Compound & Space group & Case & Theory & Remark & Result \\
\hline
F-covered monoclinic ZrO$_2$(-111), 18.0 F atoms/nm² & - & ligand transfer F* + TiCl4 → Cl* + TiFCl3, which hands Cl to a top Zr atom (originally bonded to 5 F and 3 O), 1.33 nm² surface cell & HSE06-D3(BJ)//r2SCAN+rVV10 & not checked against measurements; other bonds change too; the product has a lower form; the starting site has a lower form; the surface is metastable, as it has a lower form & ΔE$_{rxn}$ (separated reactants → separated products) 0.90 eV; energy change on desorption of the gaseous product 1.55 eV \\
dissociative (e,2e) reaction of gas-phase BH$_2$I leading to neutral BHI and the H⁺ ion & - & - & r2SCAN-D4//ωB97X-D3(BJ) & not checked against measurements & thermochemical threshold at 0 K 17.79 eV \\
free-standing Al$_2$O$_3$(001) (θ parent phase, C2/m, thickness of 2 cation layers) & - & indices in the a, b, c = 11.8, 2.9, 5.6 Å setting, adsorbate-free & r2SCAN+rVV10 & this method missed its lab check; the film left that phase as it relaxed, and what it became depends on the search & bulk-referenced out-of-plane strain between cation planes 1 and 2 (labeled from the surface, two-face average) 8.9 % \\
Cl-covered Si(001)-2×1 & - & reaction SiH4(g) + Cl* → H* + SiH3Cl(g) (exchange with a surface group; the two bonds swap partners) at a surface Si atom, 2.36 nm² surface cell & transition-state theory on ωB97M-V//r2SCAN+rVV10 with a CCSD(T) cluster correction & not checked against measurements & decadic logarithm of the rate per available site in 1/s, from the gas phase over the barrier, at 1 Torr and 400 °C -9.3; decadic logarithm of the rate per available site in 1/s, from the gas phase over the barrier, at 1 Torr and 600 °C -6.4; decadic logarithm of the rate per available site in 1/s, from the gas phase over the barrier, at 1 Torr and 800 °C -4.6; decadic logarithm of the rate per available site in 1/s, from the gas phase over the barrier, at 1 Torr and 1000 °C -3.3 \\
a-InZnO (In:Zn = 1:5) & - & Zn atom (bonded to 4 O; 2.45 Å from the defect) at interstitial H (charge -1; as a hydroxyl; nearest metals Zn at 2.4 Å, Zn at 2.5 Å, Zn at 2.5 Å, Zn at 2.6 Å and Zn at 2.7 Å) & r2SCAN meta-GGA & not checked against measurements; a learned potential made the glass; metals trap two of the electrons, and in HSE06 such forms are almost never as stable as charge +1; includes a lasting rearrangement of the glass; without the cell's charged background, about 0.2 eV higher per unit of positive charge; with the core hole its sign may differ & initial-state contribution to the Zn 1s binding energy shift from the average over Zn atoms in the defect-free film 0.02 eV; defect-induced initial-state shift in the Zn 1s binding energy of the same atom 0.00 eV \\
single layer of Ga$_2$Se$_3$ adopting an α-In$_2$Se$_3$-type lattice & - & at -4% biaxial strain, uniform polarization reversal at fixed lattice, at the transition state & r2SCAN+rVV10 & not checked against measurements & length of the shortest Ga–Se bond at the 6-coordinated Ga site 2.41 angstrom; longest Ga-Se distance for 6-coordinate Ga 3.22 angstrom \\
a-HfO$_2$ slab with 6.7 surface OH per nm² & - & reaction [C4H9S]* + HfCp2Me2 → Me* + [C4H9S]Hf(C5H5)2Me (HfCp2Me2 = bis(cyclopentadienyl)dimethylhafnium) at a full inhibitor layer of butanethiol (bound by BuSH + OH* → C4H9S* + H2O; 3.3 per nm²), 1.19 nm² supercell & r2SCAN+rVV10 & not checked against measurements; one patch of a glass that a learned potential made; the separated products may be too high & ΔE$_{rxn}$ (separated reactants → separated products) 0.34 eV \\
(2×1)-reconstructed Si$_{0.5}$Ge$_{0.5}$(100) with each dimer atom capped by a single H & - & O atom (in O2; bonded to O, and to Si of the surface) of reacted O3 (split into O (on Si) and O2 (on Ge and Si)), adsorption density 0.82 nm⁻² & HSE06 ΔSCF on r2SCAN+rVV10 geometries & not checked against measurements; one random arrangement of the alloy; other products may be lower; less sure, as electrons probably drifted into a level that the hole pulls down & core-level O 1s binding-energy shift (relative to O bonded to 2 O in gaseous O3) -10.52 eV \\
dissociation of gaseous InCl(OH)$_2$⁻ into InCl(OH)⁻ and OH & - & - & ωB97M-V//ωB97X-D3(BJ) & not checked against measurements & dissociation energy at 0 K 2.27 eV \\
CH3N(C)CH2 adsorbed on Ru(0001) & - & - & rev-vdW-DF2 & this method missed its lab check & reaction energy to form it from the gases CH$_4$, NH$_3$ and H$_2$ 2.46 eV \\
aqueous conversion of [Zr(CO3)(OH)2(H2O)3] (pentagonal bipyramidal, singlet, ligand bound by 2 O) to [Zr(HCO3)(OH)3(H2O)2] (octahedral, singlet, ligand bound by 1 O, protonated at O) & - & balanced by liquid water; ligand, in any protonation state: carbonate & r2SCAN-D4/SMD//B3LYP-D4 with no outer waters & not checked against measurements & change in standard Gibbs free energy at 25 °C 3.3 kJ/mol \\
the gas-phase reaction Al(N(CH3)2)2(Me-amd) → AlH(N(CH3)2)(Me-amd) + CH3NCH2 & - & Me-amd: N,N'-dimethylacetamidinate & PBE0-D3(BJ) & not checked against measurements & 298 K enthalpy of reaction 172.9 kJ/mol; reaction entropy at 298 K and 1 bar 177 J/(mol K) \\
clean (110) surface of tungsten & - & Mo(CO)6 adsorbed on a full inhibitor layer of 1-hexyne (bound by BuCCH → C6H9* + ½ H2; 5.4 per nm²), 10 Pa gas pressure, 1.48 nm² cell & transition-state theory on r2SCAN+rVV10 & not checked against measurements; with estimated vibrations & log10 of the equilibrium fractional coverage of the molecular (non-dissociated) precursor state at 250 °C, ignoring its reactions -9.0 \\
Si–F bond-breaking reaction of Si(SiH$_3$)$_3$–F, a cluster model for Si following halogen-based etching, with OH⁻(aq) & - & 1 M etchant, 6 more waters treated explicitly, associative channel & r2SCAN-D4/SMD//B3LYP-D4 & this method missed its lab check & G(reactant complex) − G(separated reactants) at 25 °C 23.9 kJ/mol; Gibbs free energy of the intermediate (adduct) relative to the separated reactants at 25 °C -5.7 kJ/mol; ΔG(isolated reactants → transition state 2) for cleavage of the Si–F bond at 25 °C -8.6 kJ/mol; Gibbs energy ΔG of the post-reactive complex relative to the reactants at infinite separation (25 °C) -33.5 kJ/mol \\
Ir & No. 225 & V$_{Ir}$ migration, diffusion of a constituent element & PBEsol on r2SCAN geometries & not checked against measurements & migration barrier in all three dimensions 2.77 eV \\
gas-phase bond fission of SbClBr yielding SbCl + Br & - & - & PBE0-D3(BJ)//ωB97X-D3(BJ) & not checked against measurements & BDE(0 K) 2.75 eV \\
gas-phase MgF⁺ production via e⁻ + MgF(OH) → MgF⁺ + OH + 2e⁻ & - & - & PBE0-D3(BJ)//ωB97X-D3(BJ) & not checked against measurements & thermochemical threshold at 0 K 12.35 eV \\
the gas-phase reaction Sc(MeCp)3 → Sc(cyclo[C(CH2)CHCHCHCH])(MeCp) + MeCpH & - & MeCpH: 1-methylcyclopentadiene & PBE0-D3(BJ) & the same calculation in ωB97M-V missed its lab check on main-group barriers; the saddle lies below the separated products; a bond opens before this saddle, over an unknown barrier & one-step enthalpy of activation, 298 K 159.7 kJ/mol; activation entropy ΔS‡ at 298 K, 1 bar, one step -28 J/(mol K) \\
CuAl & C2/m & interstitial Cu, cell with β = 125° & RPBE + defect scattering theory & not checked against measurements & direction-averaged residual resistivity per atomic percent in the dilute limit 2.53 μΩ cm per at.% \\
α-cristobalite SiO2(101) with 4.9 single silanols per nm² & - & C atom (in a molecule with no bond to the surface; bonded to 2 H and 2 C; one of 2 alike) of intact adsorbed 3-hexyne, coverage 0.61 per nm² & PBEsol ΔSCF on r2SCAN+rVV10 geometries & not checked against measurements & core-level C 1s binding-energy shift (relative to C bonded to 2 H and 2 C in gaseous hexyne) -0.36 eV \\
a-Si$_3$N$_4$ slab terminated by NH$_2$ (4.3 nm⁻²) and NH (4.3 nm⁻²) & - & reaction N-H* + Ru(EtCp)2 → N-Ru(EtCp)* + EtCpH (Ru(EtCp)2 = bis(ethylcyclopentadienyl)ruthenium) at a full inhibitor layer of hexafluoroacetylacetone (enol) (bound by Hhfac + NH2* → C5HO2F6* + NH3; 1.7 per nm²), less one molecule per cell,, 1.16 nm² supercell & r2SCAN+rVV10 & one patch of a glass that a learned potential made; the slab has a lower form & reacting H-C distance at the transition state 1.31 angstrom; reacting Ru-N distance at the transition state 2.16 angstrom; reacting N-H distance at the transition state 1.40 angstrom; shortest of the 5 reacting Ru–C distances at the transition state 2.19 angstrom; reacting Ru-C distance at the transition state, longest of 5 2.99 angstrom \\
Al in place of Hf at the 180° domain wall on (010) in polar orthorhombic (Pca21) Hf0.5Zr0.5O2 & - & with the tetragonal pattern kept and the polar layers in register, cations ordered in planes that alternate along c, at -2% biaxial strain across the polar axis, charge -1, defect at (0, 0, 0) of the non-polar parent's cell, one defect per 53 Å² of wall, wall moving with oxygen staying in its cation tetrahedron & PBEsol on r2SCAN+rVV10 geometries & not checked against measurements & energy barrier for moving the defect-free domain wall over the same wall area 0.130 eV \\
Si at the Rh/TiN coincidence phase boundary with (111) planes facing each other and N-terminated TiN & - & 1 solute per 1.00 nm², 16:13 surface unit cell match, twist angle 13.9°, TiN strain -0.4% and -0.4% & r2SCAN meta-GGA & not checked against measurements; an idealized interface, with no sites tried inside the TiN; the host has moments that may be an artifact & ΔE$_{seg}$ (free surface) for a solute moving from a bulk Rh substitutional site onto the Rh fracture surface, negative if bound -0.65 eV \\
gaseous IrS⁺ & - & quintet, cation of: iridium monosulfide & B2GP-PLYP-D3(BJ)//ωB97X-D3(BJ) & the singlet is spin-contaminated, so the true gap may differ much & relative electronic energy of the singlet (quintet = 0) 0.56 eV \\